DFT results

When PdSi (B31, Pnma) is measured, the band gap is 0 eV (a metal, no gap).
Task: estimate the HSE06 result for PdSi (F-43m).
Answer: calculated band gap 0.00 eV

Q: What does LDA give for Ti$_2$Rh$_2$ZnGa (No. 12) (remark: doubtful: it includes the strain energy of another functional's geometry)?
A: The energy of formation is -0.64 eV/atom.

Task: estimate the PBEsol result for MgCd2ZnTe4 (P3m1).
Answer: energy of formation -0.47 eV/atom

Task: estimate the SevenNet-0 (machine-learned potential) result for Li$_3$SbO$_4$ (No. 139).
Answer: elastic constant C44 76.09 GPa, Poisson's ratio (Hill average) 0.155, longitudinal speed of sound in a polycrystal 6.170 km/s, transverse speed of sound in a polycrystal 3.943 km/s and elastic Debye temperature 606.3 K

Task: estimate the SCAN result for Co$_4$CuSe$_8$ (No. 216).
Answer: density of states within about 0.4 eV of the Fermi level 0.455 states/eV per atom

Task: estimate the rVV10 result for CSe$_2$ (No. 136) (at 0.5 GPa) (remark: without LO-TO splitting).
Answer: top optical phonon 1227 cm-1

Task: estimate the SevenNet-l3i5 (machine-learned potential) result for CdRhTe (F-43m).
Answer: longitudinal speed of sound in a polycrystal 3.521 km/s, transverse speed of sound in a polycrystal 1.348 km/s and elastic Debye temperature 162.4 K

Task: estimate the HSE12s result for MnFe$_2$CoNi (No. 42) (+2% uniaxial strain along [010]).
Answer: net moment 2.48 μB/atom

Task: estimate the LAK result for Al$_7$As$_4$Sb$_3$ (No. 146) (+0.8% uniaxial strain along [0001]).
Answer: hole mass (harmonic mean over directions) 0.272 m_e

Q: What does PBEsol give for ordered HgS$_{0.2}$Se$_{0.2}$Te$_{0.6}$ (No. 160) (-1.6% biaxial strain in the (0001) plane)?
A: The volume is 31.0 Å³/atom.

Task: estimate the r2SCAN result for MnHfSb2 (P-3m1).
Answer: density of states within about 0.2 eV of the Fermi level 0.377 states/eV per atom, mean Fermi velocity 6.335 10⁵ m/s, spin polarisation near the Fermi level -5.64 %, shear modulus (Hill average) 41.80 GPa, Young's modulus (Hill average) 103.8 GPa and elastic constant C11 104.5 GPa

Task: estimate the HSE06 result for ilmenite-type CaSnO$_3$ (-4.5% biaxial strain in the (0001) plane, other dimensions held).
Answer: mean electron mass 0.40 m_e

Task: estimate the HSE06 result for In3Al2Sb2As3 (Imm2) (+3% biaxial strain in the (010) plane).
Answer: calculated smallest direct gap 0.353 eV

Task: estimate the r2SCAN result for Ca$_2$CoCuO$_4$ (No. 71) (Immm order with 100% unlike pairs).
Answer: volume 12.3 Å³/atom

Task: estimate the rVV10 result for LaAg$_2$InO$_2$Se$_2$ (No. 99) (remark: doubtful: it includes the strain energy of another functional's geometry).
Answer: energy of formation -1.31 eV/atom

Q: What does r2SCAN give for MgHf$_4$N$_5$ (No. 71)?
A: The density of states within about 0.2 eV of the Fermi level is 0.208 states/eV per atom, the shear modulus (Hill average) is 181.6 GPa, the Young's modulus (Hill average) is 440.2 GPa, the Poisson's ratio (Hill average) is 0.212, the longitudinal speed of sound in a polycrystal is 6.489 km/s and the transverse speed of sound in a polycrystal is 3.921 km/s.

Task: estimate the r2SCAN result for Co2RuTiSi5 (P3m1, no. 156).
Answer: reflectance at 589 nm 51.15 %, refractive index at 589 nm 3.880, extinction coefficient at 589 nm 2.821, refractive index at 193 nm 2.513 and extinction coefficient at 193 nm 2.417

Task: estimate the HSE06 result for NaSr2Ca2B3N6 (Fmmm).
Answer: energy of formation -1.10 eV/atom

Q: What does HSE06 give for MgAu$_2$F$_8$ (No. 97) (remark: doubtful: two programs disagree under PBEsol)?
A: The mean distance to the nearest neighbour is 1.960 Å and the mean distance from the Au site to its 4 nearest neighbours is 1.936 Å.

Q: What does r2SCAN give for ordered Hf$_{0.5}$Zr$_{0.5}$TiPd (No. 139) (I4/mmm order with 100% unlike pairs)?
A: The energy of formation is -0.47 eV/atom.

Task: estimate the PBEsol result for Co$_5$PdAl$_6$ (No. 65) (+0.5% uniaxial strain along [010]).
Answer: calculated band gap 0.00 eV

Task: estimate the LDA result for CuInSeS (No. 5) (P1 order with 50% unlike pairs) (remark: doubtful: it includes the strain energy of another functional's geometry).
Answer: energy of formation -0.43 eV/atom

Q: What does SCAN+rVV10 give for double perovskite Ba2YSbO6 (Fm-3m)?
A: The onset of strong absorption (10 per μm) is 5.798 eV, the reflectance at 589 nm is 11.43 %, the refractive index at 589 nm is 2.022, the extinction coefficient at 589 nm is 0.000, the refractive index at 193 nm is 2.870 and the extinction coefficient at 193 nm is 0.713.

Task: estimate the LAK result for Rb$_2$GeBr$_2$I$_2$ (No. 139) (+2% biaxial strain in the (001) plane).
Answer: volume 41.5 Å³/atom